Computed values

Formula & Symmetry & System & Functional & Remark & EA [eV] & observed \\
\hline
spinel zinc iron oxide & - & (110)-oriented surface, half a plane of O termination above half a plane of Fe, half a plane of O and ZnFeO$_2$, from the bulk band edges & HSE & - & 4.4 & - \\
Rb2Gd4Cu4S9 & C2/m & (001) surface, ending in S over Gd, from the bulk band edges & r²SCAN & - & 4.0 & - \\
cubic magnesium cobalt sulfide & Fd-3m & (110)-oriented surface, MgCoS$_2$ termination above S, from the bulk band edges & r²SCAN & - & 4.5 & - \\
SrCa8Sb6 & R-3 & (10-10) surface, ending in SrCa8Sb6 over SrCa8Sb6, from the bulk band edges & HSE & - & 2.5 & - \\
La3GaOS5 & Pnma & (100) surface, ending in S over Ga, from the bulk band edges & r²SCAN & - & 4.7 & - \\
orthorhombic Cu$_3$Ba$_2$LiO$_6$ & Fmmm & (001)-oriented surface, 2 O termination above Li, from the bulk band edges & HSE & The ionisation energy lies outside the usual range, so it may be wrong & 4.2 & - \\
CaZnO2 & Pna21 & (100) surface, ending in CaO over Zn, from the bulk band edges & HSE & - & 1.5 & - \\
MgAl2O4 & Cmcm & (100) surface, ending in MgAl2O4 over MgAl2O4, from the bulk band edges & r²SCAN & - & 0.4 & - \\
layered perovskite Ti$_3$La$_2$Li$_2$O$_{10}$ & - & (101)-oriented surface, O termination above La, from the bulk band edges & r²SCAN & - & 2.5 & - \\
BaMnAsF & P4/nmm & (100) surface, ending in BaMnAsF over BaMnAsF, from the bulk band edges & HSE & - & 2.0 & - \\
rutile-type palladium difluoride & - & (102)-oriented surface, F termination above Pd, from the bulk band edges & HSE & - & 4.8 & - \\
tetragonal K$_2$CaZr(C$_2$O$_4$)$_4$·8H$_2$O & I-4 & (100)-oriented surface, O termination above O (out of 3 O), C, half a plane of H, C, 2 O (out of 3 O), O, 2 H, 2 O and O, from the bulk band edges & HSE & - & 3.4 & - \\
SrTi2O5 & C2 & (20-1) surface, ending in half a plane of Sr over O, from the bulk band edges & HSE & - & 2.3 & - \\
hexagonal silicon(IV) oxide & P6$_2$22 & (11-20)-oriented surface, half a plane of Si termination above 2 O, from the bulk band edges & r²SCAN & - & 2.0 & SiO2 (amorphous): electron affinity = 0.9 eV (298 K) \\
monoclinic Mo$_2$FeS$_4$ & C2/c & (10-1)-oriented surface, 2 S termination above S, from the bulk band edges & HSE & - & 4.0 & - \\
orthorhombic Al$_4$GaP$_5$ & Imm2 & (152)-oriented surface, Al4GaP5 termination above Al4GaP5, from the bulk band edges & HSE & - & 3.9 & - \\